Calculations on trigonal Se in P3121 with r²SCAN yield a D_calc of 4.582 g cm⁻³, a ⟨dNN⟩ of 2.377 angstrom, a c-axis lattice parameter of 4.997 angstrom and a mean Se-site bond distance (CN = 2) of 2.377 angstrom. When it is measured, the density is 4810 kg/m³ (grey) and a = 4.35, c = 4.96 Å (hexagonal (gray, γ), 291 K).
With r²SCAN, we obtain for Ba2CdGeO5 in Pmm2 a D_calc of 5.902 g cm⁻³, a ⟨dNN⟩ of 2.115 angstrom, a cell length a of 4.068 angstrom, a b of 8.458 angstrom, a c-axis lattice parameter of 4.413 angstrom and a mean Cd-site bond distance (CN = 4) of 2.121 angstrom.
With r²SCAN, we obtain for Ba3PbTa2O9 in P63/mmc a D_calc of 7.377 g cm⁻³, a ⟨dNN⟩ of 2.168 angstrom, a cell length a of 6.015 angstrom, a c-axis lattice parameter of 16.16 angstrom and a mean Pb-site bond distance (CN = 6) of 2.471 angstrom.
Calculations on VO2 in I41/amd with GGA-PBE yield a D_calc of 4.163 g cm⁻³, a ⟨dNN⟩ of 1.925 angstrom, a cell length a of 3.769 angstrom, a c-axis lattice parameter of 9.315 angstrom and a smallest separation between any vanadium atom and another atom of 1.925 angstrom. In experiments on VO2 (P21/c), the density is 4.65 g/cm³ (specific gravity).
With r2SCAN+D3(BJ), we obtain for Y2Bi2NCl in P3m1 a D_calc of 7.295 g cm⁻³, a ⟨dNN⟩ of 2.825 angstrom, a cell length a of 3.530 angstrom, a c-axis lattice parameter of 27.22 angstrom and a mean N-site bond distance (CN = 6) of 2.507 angstrom.
With GGA-PBE, we obtain for thiospinel CoNi2S4 in Fd-3m (+2% (100) biaxial strain) a D_calc of 4.776 g cm⁻³, a ⟨dNN⟩ of 2.196 angstrom, a min. Co–1NN distance of 2.150 angstrom, a longest Co bond length in the first coordination shell of 2.162 angstrom and an ε⊥ (normal to the (100) plane) of -1.868 %.
With GGA-PBEsol, we obtain for FePd3B4 in Cm a D_calc of 8.689 g cm⁻³, a ⟨dNN⟩ of 1.938 angstrom, a cell length a of 6.807 angstrom, a b of 6.329 angstrom, a c-axis lattice parameter of 3.904 angstrom and a conventional-cell β of 108.1 degrees.
Calculations on Na3AsSe3 in P2_13 (-2.4% (001) biaxial strain) with GGA-PBEsol yield a D_calc of 3.808 g cm⁻³, a ⟨dNN⟩ of 2.634 angstrom, a min. Se–1NN distance of 2.418 angstrom, a longest Se bond length in the first coordination shell of 2.420 angstrom and an ε⊥ (normal to the (001) plane) of 2.067 %.
With GGA-PBE, we obtain for SiSn in R-3m a D_calc of 4.391 g cm⁻³, a ⟨dNN⟩ of 2.573 angstrom, a cell length a of 4.232 angstrom, a c-axis lattice parameter of 21.48 angstrom and a mean Sn-site bond distance (CN = 4) of 2.722 angstrom.
With PBE+D3(BJ), we obtain for HfMoS4 in P-6m2 a D_calc of 5.811 g cm⁻³, a ⟨dNN⟩ of 2.474 angstrom, a cell length a of 3.324 angstrom, a c-axis lattice parameter of 12.03 angstrom and a mean Hf-site bond distance (CN = 6) of 2.507 angstrom.
With GGA-PBE, we obtain for HfTi3N4 in P4/mmm a D_calc of 7.663 g cm⁻³, a ⟨dNN⟩ of 2.102 angstrom, a cell length a of 3.077 angstrom, a c-axis lattice parameter of 8.654 angstrom and a mean Ti-site bond distance (CN = 6) of 2.168 angstrom.
Calculations on titanium in Fm-3m (-1.5% (110) biaxial strain) with GGA-PBE yield a D_calc of 4.658 g cm⁻³, a ⟨dNN⟩ of 2.862 angstrom, a min. Ti–1NN distance of 2.862 angstrom, a longest Ti bond length in the first coordination shell of 2.947 angstrom and an ε⊥ (normal to the (110) plane) of 1.431 %. Experiment gives unstrained Ti (P63/mmc) a density of 4.5 g/cm³ (298 K).
Calculations on W2ReS6O3 in Cmmm with GGA-PBEsol yield a D_calc of 4.929 g cm⁻³, a ⟨dNN⟩ of 2.106 angstrom, a cell length a of 9.087 angstrom, a b of 15.63 angstrom, a c-axis lattice parameter of 3.768 angstrom and a mean Re-site bond distance (CN = 2) of 1.884 angstrom.
Calculations on HfSi5N8 in Pm with LDA yield a D_calc of 4.545 g cm⁻³, a ⟨dNN⟩ of 1.744 angstrom, a cell length a of 7.730 angstrom, a b of 2.971 angstrom, a c-axis lattice parameter of 7.761 angstrom and a conventional-cell β of 117.9 degrees.
Calculations on CdBeSSe in Pmm2 with r²SCAN yield a D_calc of 4.627 g cm⁻³, a ⟨dNN⟩ of 2.291 angstrom, a cell length a of 3.773 angstrom, a b of 3.853 angstrom, a c-axis lattice parameter of 5.740 angstrom and a mean Be-site bond distance (CN = 4) of 2.228 angstrom.
Calculations on Ir4GeSi3 in R3 with LDA yield a D_calc of 14.34 g cm⁻³, a ⟨dNN⟩ of 2.472 angstrom, a cell length a of 6.698 angstrom, a c-axis lattice parameter of 8.278 angstrom and a mean Ir-site bond distance (CN = 13) of 2.735 angstrom.
Calculations on copper(I) selenide in Pn-3m with LDA yield a D_calc of 5.181 g cm⁻³, a ⟨dNN⟩ of 2.205 angstrom, a cell length a of 5.093 angstrom and a mean Se-site bond distance (CN = 4) of 2.205 angstrom. In experiments on Cu2Se (α, Fm-3m), the density is 7.1 g/cm³.
Calculations on SnSiO4 in P21 with GGA-PBE yield a D_calc of 3.481 g cm⁻³, a ⟨dNN⟩ of 1.749 angstrom, a cell length a of 5.281 angstrom, a b of 4.936 angstrom, a c-axis lattice parameter of 7.715 angstrom and a conventional-cell β of 90.04 degrees.
With GGA-PBE, we obtain for CdMgSSe in Cm a D_calc of 3.896 g cm⁻³, a ⟨dNN⟩ of 2.525 angstrom, a cell length a of 15.49 angstrom, a b of 4.224 angstrom, a c-axis lattice parameter of 10.03 angstrom and a conventional-cell β of 105.2 degrees.
With GGA-PBEsol, we obtain for cadmium telluride in P6_422 a D_calc of 6.562 g cm⁻³, a ⟨dNN⟩ of 2.837 angstrom, a cell length a of 4.527 angstrom, a c-axis lattice parameter of 10.27 angstrom and a mean Cd-site bond distance (CN = 4) of 2.837 angstrom. In experiments on CdTe (F-43m), the density is 5.849 g/cm³.
Calculations on Ge2SnTiO6 in Amm2 with GGA-PBE yield a D_calc of 5.070 g cm⁻³, a ⟨dNN⟩ of 1.921 angstrom, a cell length a of 7.752 angstrom, a b of 5.717 angstrom, a c-axis lattice parameter of 6.027 angstrom and a mean Ge-site bond distance (CN = 5) of 2.319 angstrom.
With GGA-PBEsol, we obtain for CsRbSCl6 in P4/nmm a D_calc of 3.075 g cm⁻³, a ⟨dNN⟩ of 2.579 angstrom, a cell length a of 7.079 angstrom and a c-axis lattice parameter of 9.980 angstrom.
Calculations on potassium hexaiodorhenate in Fm-3m with GGA-PBE (remark: not the ground state) yield a D_calc of 4.470 g cm⁻³, a ⟨dNN⟩ of 3.038 angstrom, a cell length a of 11.51 angstrom and an avg. 1NN shell distance (I site) of 2.742 angstrom.
With r²SCAN, we obtain for NaLiY2S4 in P1 (P1 ordering) a D_calc of 3.269 g cm⁻³, a ⟨dNN⟩ of 2.680 angstrom, a cell length a of 6.753 angstrom, a b of 7.825 angstrom and a c-axis lattice parameter of 7.849 angstrom.
Calculations on ZrHf7Si8 in Cmmm with GGA-PBEsol yield a D_calc of 9.548 g cm⁻³, a ⟨dNN⟩ of 2.719 angstrom, a cell length a of 9.193 angstrom, a b of 15.30 angstrom, a c-axis lattice parameter of 3.870 angstrom and an avg. 1NN shell distance (Hf site) of 2.901 angstrom.
With GGA-PBEsol, we obtain for YAlN2 in R-3m a D_calc of 5.288 g cm⁻³, a ⟨dNN⟩ of 2.202 angstrom, a cell length a of 3.197 angstrom, a c-axis lattice parameter of 15.32 angstrom and a mean Y-site bond distance (CN = 6) of 2.341 angstrom.
With GGA-PBEsol, we obtain for ZnAl2ZrN4 in Pm a D_calc of 4.635 g cm⁻³, a ⟨dNN⟩ of 1.924 angstrom, a cell length a of 5.299 angstrom, a b of 3.278 angstrom, a c-axis lattice parameter of 5.499 angstrom and a conventional-cell β of 90.50 degrees.
With GGA-PBEsol, we obtain for Ti3Pb2S2 in R-3m a D_calc of 7.364 g cm⁻³, a ⟨dNN⟩ of 2.529 angstrom, a cell length a of 5.846 angstrom, a c-axis lattice parameter of 14.22 angstrom and a mean Ti-site bond distance (CN = 2) of 2.375 angstrom.
Calculations on Ni4Cu3In7 in P3m1 (under an applied pressure of 10 GPa) with GGA-PBEsol (remark: doubtful) yield a D_calc of 9.119 g cm⁻³, a ⟨dNN⟩ of 2.578 angstrom, a min. In–1NN distance of 2.563 angstrom, a longest In bond length in the first coordination shell of 3.304 angstrom and a ΔV/V0 of -15.81 %.
Calculations on B2 nickel monoaluminide in Pm-3m with r²SCAN yield a D_calc of 6.070 g cm⁻³, a ⟨dNN⟩ of 2.478 angstrom, a cell length a of 2.862 angstrom and a mean Ni-site bond distance (CN = 8) of 2.478 angstrom. Measurements on it find a density of 5.86 g/cm³ and a = 2.887 Å (B2 (CsCl type), stoichiometric).
With GGA-PBEsol, we obtain for MgZnSe2 in Cm a D_calc of 4.240 g cm⁻³, a ⟨dNN⟩ of 2.475 angstrom, a cell length a of 15.10 angstrom, a b of 4.085 angstrom, a c-axis lattice parameter of 7.110 angstrom and a conventional-cell β of 117.8 degrees.
With GGA-PBEsol, we obtain for Ba3LaPb2 in Immm a D_calc of 6.476 g cm⁻³, a ⟨dNN⟩ of 3.481 angstrom, a cell length a of 4.993 angstrom, a b of 5.370 angstrom, a c-axis lattice parameter of 18.46 angstrom and a mean Pb-site bond distance (CN = 9) of 3.635 angstrom.